Computed values

Task: estimate the DFT (r2SCAN) result for AlGaTeO6 in P42nm, tetragonal.
Answer: root-mean-square displacement of oxygen along the c axis at 298 K 0.058 angstrom and u_rms,⊥c(O, 298 K) 0.068 angstrom